Within DFT-PBE, a bismuth-for-arsenic substitution (site 1 of 2) in Ga3PAs2 (P3m1) (25% Bi doping, in-plane biaxial strain of +0.5%, (0001) orientation (pseudocubic {111})) is found to have a lattice constant a of 4.025 Å, a lattice constant c of 10.23 Å, a mean distance from the doped site to its 4 nearest neighbours of 2.723 Å and a change in volume per atom of 4.463 %.
A lithium-for-tin substitution in ScSnSe2I (I-4m2) (1 out of 5) was studied in PET-OMat-S (machine-learned potential), where its substitution energy equals -1.49 eV.
A lead-for-indium substitution in Mo3InTe3 (P6_3/m) (1 out of 4) was studied in revPBE, where its computed gap between filled and empty levels equals 0.000 eV.
a CrCS(100) slab (Pmn2_1) (7.2 Å thick layer) was studied in DFT-PBE (remark: doubtful), where its density of states within about 0.2 eV of the Fermi level equals 0.461 states/eV per atom.
A film, in (110) orientation, of ZnSe (~8 Å thick, outermost Se replaced by Te) was studied in DFT (LDA), where its computed band gap equals 1.53 eV.
Within DFT-PBEsol, a manganese-for-cobalt substitution in cobalt blue (CoAl2O4) (1 out of 4) is found to have a lattice constant a of 8.136 Å, a mean distance from the doped site to its 4 nearest neighbours of 1.990 Å and a change in volume per atom of 0.946 %.
a hexagonal LiI(10-10) slab (4.0 Å thick layer) was studied in PBE+D3(BJ), where its ionization potential equals 6.45 eV. As measured, LiI (Fm-3m) has an ionisation energy of 7.3 eV (photoemission threshold).
a cubic AlP(110) slab (7.7 Å thick layer) was studied in DFT (LDA), where its electron affinity equals 4.49 eV.
Within DFT-PBE, a neutral rubidium vacancy in RbWN2F (P4/mmm) (periodic cell with 30 atoms) (remark: doubtful: the average over energy may be far from the value at the Fermi level itself, and can even change the other way) is found to have a density of states within about 0.4 eV of the Fermi level of 0.365 states/eV per atom.
Within PET-OMat-S (machine-learned potential), a neutral aluminum vacancy (site 1 of 2) in GaAl2BAs4 (Cm) (32-atom supercell, referenced to the pure elements) is found to have a formation energy of 2.64 eV.
Within DFT-PBEsol, a Ge3Si(11-20) slab (P3m1) (11.9 Å film with H-terminated surfaces) is found to have a distance between the film's outermost nuclei other than H of 9.922 Å and a shortest distance between two atoms other than H of 2.393 Å.
Ni4Pt2GeSi5 (Pm) was studied in DFT-r2SCAN, where its density of states within about 0.4 eV of the Fermi level equals 0.268 states/eV per atom.
The (111) surface of fluorite CdF2 (Fm-3m) (12.7 Å film) was studied in DFT-PBE, where its electron affinity equals 5.26 eV. Measurements on CdF2 (fluorite, Fm-3m) find an electron affinity of 4 eV (single crystal, photoemission yield).
a MgZnSe2(10-10) slab (P6_3mc) (3.6 Å thick layer) was studied in DFT (LDA) (remark: doubtful: it includes the strain energy of another functional's geometry), where its surface energy equals 0.48 J/m².
Within DFT-PBEsol, a film, in (100) orientation, of AlSnN2Br (thickness: approx. 7 Å, indexing: ordered cell, substitution: I for outermost Br) is found to have a mean distance to the nearest neighbour of 2.021 Å, a height between the outermost atoms of 6.913 Å and a distance from a replaced site to the nearest atom of the rest of the film of 2.755 Å.
Within DFT-PBE, the (001) face of reidite (ZrSiO4) (I4_1/a) (5.2 Å thick layer) (remark: doubtful: it includes the strain energy of another functional's geometry) is found to have a surface energy of 0.83 J/m².
Within DFT-r2SCAN, ZrTiO4 (Pmn2_1) is found to have a formation energy of -3.38 eV per atom. In experiments on ZrTiO4 (Pbcn), the formation enthalpy is -2024.1 kJ/mol (298 K).
A 2D form of Cr2Cl3Br3 was studied in DFT-r2SCAN (remark: doubtful), where its electron affinity equals 4.75 eV.
Within DFT-r2SCAN, ThFePb (P-62m) is found to have a volume of 23.4 Å³ per atom.
Within MACE-MPA-0 (machine-learned potential), a sheet of Ga6Te2SeS3 is found to have an energy of mixing from Ga3TeSe2 and Ga3TeS2 as such sheets of 2.413 meV/atom.
Within DFT-r2SCAN, a CdHgSe2(11-20) slab (P3m1) (8.8 Å thick layer) (remark: doubtful: it includes the strain energy of another functional's geometry) is found to have a surface energy of 0.23 J/m².
RuNiSi4 (R-3m) was studied in DFT-PBEsol, where its volume equals 13.9 Å³ per atom.
a Pd2Ni5(100) slab (C2/m) (12.0 Å thick layer) was studied in PET-OMat-S (machine-learned potential), where its surface energy equals 2.17 J/m².
Sc2AlN3 (C2/m) was studied in DFT-PBEsol, where its shortest distance between two atoms equals 2.084 Å.
a CuCrS2(11-20) slab (R3m) (6.9 Å thick layer) was studied in DFT-r2SCAN, where its electron affinity equals 4.93 eV.
Within r²SCAN+SOC, a WMo2C3(11-20) slab (P-6m2) (5.8 Å thick layer) is found to have a work function of 4.40 eV.
Within DFT-PBEsol, the (100) surface of Nb2WMo2 (C2/m) (19.5 Å film) is found to have a computed band gap of 0.00 eV.
A 2D form of Sb2Se2Te (R3m) (3-layer) was studied in r²SCAN+D3(BJ), where its cleavage energy equals 0.38 J/m².
Within HSE06@PBE, the (110) surface of RbNaF2 (P4/mmm) (5.3 Å film) is found to have an ionization potential of 7.16 eV.
A 2D form of MoSTe (Cm) (2-layer) was studied in DFT (LDA) (remark: doubtful), where its electron affinity equals 4.52 eV.
Within HSE06@PBE, willemite-II Si3N4 (I-43d) is found to have a computed band gap of 5.50 eV. Experimentally, Si3N4 (amorphous) has a band gap of 5.0 eV (298 K).
A sheet of VSe2 (P-3m1) (3 layers) was studied in DFT (LDA) (remark: not the ground state), where its density of states within about 0.2 eV of the Fermi level equals 0.764 states/eV per atom and its largest spin moment on one atom equals 0.000 μB.